{"compound": "AlCu3CdMg", "space_group": "P63mc", "method": "PET-OMAD-S (machine-learned potential)", "shear modulus (Hill average) [GPa]": 50.35, "Young's modulus (Hill average) [GPa]": 128.9, "elastic constant C11 [GPa]": 171.1, "elastic constant C12 [GPa]": 60.13, "elastic constant C13 [GPa]": 58.08, "elastic constant C33 [GPa]": 185.9}
{"compound": "Cu3Fe", "space_group": "I4/mmm", "system": "with the lattice vectors of FeIr3", "method": "SevenNet-l3i5 (machine-learned potential)", "shear modulus (Hill average) [GPa]": 32.82, "Young's modulus (Hill average) [GPa]": 88.93, "elastic constant C11 [GPa]": 128.9, "elastic constant C12 [GPa]": 98.40, "elastic constant C13 [GPa]": 86.60, "elastic constant C33 [GPa]": 120.3}
{"compound": "Pd8Ge", "space_group": "I4/mmm", "method": "GFN1-xTB (tight binding)", "remark": "doubtful: it relaxed to a cell whose proportions differ from the given one's by over 8%", "shear modulus (Hill average) [GPa]": 17.06, "Young's modulus (Hill average) [GPa]": 49.14, "elastic constant C11 [GPa]": 154.5, "elastic constant C12 [GPa]": 125.4, "elastic constant C13 [GPa]": 133.7, "elastic constant C33 [GPa]": 140.9}
{"compound": "NbAu3S2Se2", "space_group": "Cmm2", "method": "PET-OMat-S (machine-learned potential)", "shear modulus (Hill average) [GPa]": 16.15, "Young's modulus (Hill average) [GPa]": 41.76, "Poisson's ratio (Hill average)": 0.293, "longitudinal speed of sound in a polycrystal [km/s]": 2.867, "transverse speed of sound in a polycrystal [km/s]": 1.551, "elastic Debye temperature [K]": 169.7}
{"compound": "Pt7Co", "space_group": "Fm-3m", "method": "EAM (force field)", "shear modulus (Hill average) [GPa]": 76.29, "Young's modulus (Hill average) [GPa]": 210.4, "elastic constant C11 [GPa]": 361.1, "elastic constant C12 [GPa]": 254.4, "elastic constant C44 [GPa]": 96.94, "Poisson's ratio (Hill average)": 0.379}
{"compound": "AlCo2Nb2", "space_group": "Immm", "method": "SevenNet-0 (machine-learned potential)", "shear modulus (Hill average) [GPa]": 33.99, "Young's modulus (Hill average) [GPa]": 96.10, "Poisson's ratio (Hill average)": 0.414, "longitudinal speed of sound in a polycrystal [km/s]": 5.566, "transverse speed of sound in a polycrystal [km/s]": 2.137, "elastic Debye temperature [K]": 294.2}
{"compound": "C6H18N8O6Te2", "space_group": "P-1", "method": "rVV10", "shear modulus (Hill average) [GPa]": 9.01, "Young's modulus (Hill average) [GPa]": 22.50, "Poisson's ratio (Hill average)": 0.248}
{"compound": "Cu2ScYTe4", "space_group": "P2/m", "method": "MACE-MPA-0+D3(BJ) (machine-learned potential)", "shear modulus (Hill average) [GPa]": 23.39, "Young's modulus (Hill average) [GPa]": 60.19, "Poisson's ratio (Hill average)": 0.287, "longitudinal speed of sound in a polycrystal [km/s]": 3.553, "transverse speed of sound in a polycrystal [km/s]": 1.943, "elastic Debye temperature [K]": 218.2}
{"compound": "Cu2Y2Se", "space_group": "P-6m2", "method": "PET-OMat-S (machine-learned potential)", "shear modulus (Hill average) [GPa]": 25.24, "Young's modulus (Hill average) [GPa]": 67.86, "elastic constant C11 [GPa]": 106.8, "elastic constant C12 [GPa]": 60.54, "elastic constant C13 [GPa]": 50.27, "elastic constant C33 [GPa]": 118.7}
{"compound": "Al4As3Sb", "space_group": "I212121", "method": "MACE-MPA-0+D3(BJ) (machine-learned potential)", "shear modulus (Hill average) [GPa]": 31.89, "Young's modulus (Hill average) [GPa]": 84.44, "highest zone-centre vibration of the computed cell [cm⁻¹]": 352.1, "energy relative to the P-4m2 order [meV/atom]": 0.024, "Poisson's ratio (Hill average)": 0.324, "Vickers hardness (empirical estimate) [GPa]": 4.816}
{"compound": "AlB3NP3", "space_group": "Pm", "method": "MACE-MPA-0 (machine-learned potential)", "shear modulus (Hill average) [GPa]": 66.73, "Young's modulus (Hill average) [GPa]": 172.8, "Poisson's ratio (Hill average)": 0.294, "Vickers hardness (empirical estimate) [GPa]": 10.08, "longitudinal speed of sound in a polycrystal [km/s]": 8.823, "transverse speed of sound in a polycrystal [km/s]": 4.763}
{"compound": "PbHfSr2O6", "space_group": "R3", "method": "SevenNet-0 (machine-learned potential)", "shear modulus (Hill average) [GPa]": 56.66, "Young's modulus (Hill average) [GPa]": 146.7, "elastic constant C11 [GPa]": 224.1, "elastic constant C12 [GPa]": 103.1, "elastic constant C13 [GPa]": 75.62, "elastic constant C33 [GPa]": 147.4}